{"compound": "gas-phase oxidative-addition pathway from IrH(CO)3 + HCl to IrH2Cl(CO)3", "method": "ωB97X-D3(BJ)", "molar activation entropy from infinitely separated reactants along the singlet reaction path at 1 bar and 298 K [J/(mol K)]": -140.7, "zero-point energy correction to the activation enthalpy from separated reactants (singlet pathway) [kJ mol⁻¹]": 1.6}
{"compound": "SiH2(NHtBu)2 adsorbed on amorphous Al2O3 with 7.2 OH per nm²", "system": "molecularly adsorbed at 0.45 per nm²", "method": "r²SCAN+rVV10", "remark": "one small patch, and a learned potential made the glass; the surface is metastable, as it has a lower form", "net Bader charge of the adsorbate [e]": 0.10, "vacuum level shift ΔE_vac due to adsorption [eV]": -0.30}
{"compound": "a free-standing (-111) film of 5 cation layers cut from monoclinic (P21/c) ZrO2", "system": "with 1 × (O added as a peroxide) on each face per 44 Å² cell", "method": "r²SCAN+rVV10", "remark": "not checked against measurements", "surface stress component parallel to the 6.76 Å lattice vector (positive = tensile) [N/m]": 2.11, "surface stress perpendicular to the 6.76 Å cell edge (tensile positive) [N/m]": 0.61, "shear surface stress along the 6.76 Å cell edge (absolute value) [N/m]": 0.95}
{"compound": "non-crystalline SiO2 carrying 4.1 Si-CH3 terminations per nm² of surface", "system": "C atom (in a molecule with no bond to the surface; bonded to O and 2 C; one of 2 alike) of intact adsorbed hexafluoroacetylacetone (enol), adsorption density 0.69 nm⁻²", "method": "PBEsol ΔSCF on r²SCAN+rVV10 geometries", "remark": "not checked against measurements; one small patch, and a learned potential made the glass; at best metastable, as a reacted form is lower", "chemical shift in C 1s binding energy against C bonded to O and 2 C in gaseous 1,1,1,5,5,5-hexafluoro-2,4-pentanedione (bonds of 1.23, 1.43 and 1.54 Å to heavy atoms) [eV]": -1.43}
{"compound": "the gas-phase dissociative electron attachment e⁻ + i-C3F7I → CF3CFICF2 + F⁻", "system": "parent molecule: heptafluoro-2-iodopropane", "method": "ωB97M-V//ωB97X-D3(BJ)", "remark": "not checked against measurements", "thermochemical threshold at 0 K [eV]": 1.87}
{"compound": "reaction Ni(PF3)* → Ni* + PF3* on Ni-terminated δ-Ni2Si(100) (axes b < a < c)", "method": "harmonic transition-state theory on RPBE//rev-vdW-DF2", "lg(k_fwd/s⁻¹) at 200 °C": 4.4, "lg(k_fwd/s⁻¹) at 300 °C": 5.8, "lg(k_fwd/s⁻¹) at 400 °C": 6.9, "log₁₀(k_−1/s⁻¹), reverse step, per site with θ = 1 for each reacting adsorbate, T = 300 °C": 5.9}
{"compound": "cubic molybdenum (Mo)", "space_group": "Im-3m, no. 229", "system": "substitutional iodine", "method": "r²SCAN + defect scattering theory", "dilute-limit defect resistivity per at.% [μΩ cm per at.%]": 7.47}
{"compound": "Ir(111) with adsorbed Ir(CO)4", "method": "rev-vdW-DF2", "remark": "a ligand is bound by another atom than usual; some starts fell apart, so it may be short-lived", "shortest bond between an Ir atom of the adsorbate and an Ir atom of the surface [Å]": 2.69, "closest C(ads)–Ir(surf) contact [Å]": 2.01, "longest iridium-carbon bond length in the adsorbate [Å]": 2.06, "longest carbon-oxygen bond length in the adsorbate [Å]": 1.24, "adsorbate Ir–O bond length [Å]": 2.32}
{"compound": "non-crystalline In–Ga–Zn oxide with [In]:[Ga]:[Zn] = 1:3:6", "system": "In atom (neighbours O at 2.06, 2.11, 2.13, 2.18 and 2.22 Å; nearest metal Zn at 2.99 Å; 3.53 Å from the defect) at an O vacancy (charge +1; the missing O was bonded to 3 In and 1 Zn; nearest metals In at 2.3 Å, Zn at 2.5 Å, In at 2.5 Å, In at 2.6 Å and In at 3.0 Å)", "method": "HSE06 on r²SCAN geometries", "remark": "a learned potential made the glass; it may ionize in a larger cell; this form is never the stable one in HSE06", "s contribution to the local spin moment in the PAW sphere [electrons]": 0.004, "p contribution to the atom's net spin in its projector augmented-wave (PAW) sphere [electrons]": 0.000, "spin-up minus spin-down d occupation in the atom's PAW sphere [electrons]": 0.000}
{"compound": "α-AlF3(01-12) at its fivefold site", "system": "reaction AlBr3* → Al vacancy + AlBr3(g) at a top Al atom (originally bonded to 5 F), 1.92 nm² cell", "method": "rev-vdW-DF2//r²SCAN+rVV10", "remark": "not checked against measurements; a state may be metastable", "energy change on desorption of the etch product [eV]": 2.32}
{"compound": "tetragonal copper dialuminide (CuAl2)", "space_group": "I4/mcm, no. 140", "system": "titanium diffusing by the vacancy mechanism, occupying the Al lattice site, associated with a missing Al atom", "method": "PBEsol on r²SCAN geometries", "remark": "the same calculation in r2SCAN missed its lab check", "activation energy for diffusion with a frozen-in vacancy concentration [eV]": 0.62}
{"compound": "an interstitial O2 molecule in amorphous In-Ga-Zn oxide (In:Ga:Zn = 10:1:1)", "system": "at a site beside a void where it rests at charge 0 as a triplet O2 molecule, with O bonded to Zn at 2.32 Å, and O bonded to no metal", "method": "DD-PBE0", "remark": "a learned potential made the glass; not checked against measurements, and a related check on crystals missed; one site in one model", "effective correlation energy U_eff [eV]": 0.38}